Calculated properties

When a neutral Ta vacancy (next to 4 Mo and 4 W) in Ta4WMo3 (space group Pmmm) (32-atom cell) is calculated with PBEsol, the density of states within about 0.4 eV of the Fermi energy is 0.799 states/eV per atom.